Ca8PN4 (F-43m), (001) surface, 5.2 Å film
functional: PBEsol
remark: doubtful
workfunction: 2.3 eV

Al3IrCa3Si2, (10-10) surface slab, slab thickness of about 12 Å, surface indexed in the ordered cell
functional: HSEsol+SOC
workfunction: 3.0 eV

Zn3YCa2, (110) surface slab, roughly 8 Å in thickness, outermost Ca sites occupied by Mg
functional: PBEsol
workfunction: 3.6 eV

tetragonal Al4Fe3(100) slab (I4/mmm), 7.4-Å-thick slab
functional: HISS
remark: doubtful: the cells may be in different spin or electronic states, so their differences needn't come from the stated change
workfunction: 4.0 eV

tetragonal SnPd2BaSb(100) slab (P4/nmm), 4.7-Å-thick slab
functional: r²SCAN
workfunction: 3.7 eV

tetragonal ordered W0.1Mo0.9(110) slab (P4/mmm), 8.9-Å-thick slab
functional: SG4
workfunction: 4.6 eV

tetragonal PtCo4(110) slab (I4/m), 4.0-Å-thick slab
functional: PBEsol
workfunction: 4.3 eV

LaZnSi (P63/mmc), (11-20) surface, 4.2 Å film
functional: HSE12s
workfunction: 3.1 eV

tetragonal Cu2PtCo(100) slab (I4/mmm), 5.5-Å-thick slab
functional: AM05
workfunction: 4.7 eV

tetragonal MnCaSb2(100) slab (P4/nmm), 6.4-Å-thick slab
functional: PBEsol+SOC
remark: not the ground state
workfunction: 3.8 eV

orthorhombic Y2Ge3(001) slab (Immm), 4.2-Å-thick slab
functional: PBEsol
workfunction: 2.6 eV

monoclinic InGeTe3(010) slab (P21/m), 6.4-Å-thick slab
functional: WC
workfunction: 5.1 eV

orthorhombic NiS2(100) slab (Pnnm), 18.1-Å-thick slab
functional: LDA
workfunction: 5.3 eV

orthorhombic SnAu2Ba2(010) slab (Immm), 12.8-Å-thick slab
functional: r²SCAN
workfunction: 3.2 eV

monoclinic Ca2N2S(010) slab (C2/c), 7.7-Å-thick slab
functional: PBEsol
workfunction: 3.0 eV

trigonal LaGeI (P-3m1), atomically thin sheet, 1L
functional: rVV10
remark: doubtful
workfunction: 4.2 eV